Simulation summary

Q: What does HSE06 ΔSCF on r²SCAN+rVV10 geometries give for a Cl atom (bonded to Si of the surface) of reacted MoO2Cl2 (split into ClMoO2 (on Si) and Cl (on Si)) on bare Si(111), with adatoms and rest atoms (2×2) (coverage 0.65 per nm²) (remark: not checked against measurements; the real surface's full reconstruction is left out; other products may be lower; less sure, as electrons probably drifted into a level that the hole pulls down)?
A: The Cl 2p3/2 core-level shift (CLS) from the line of Cl bound to Mo in gas-phase MoO2Cl2 is -2.90 eV.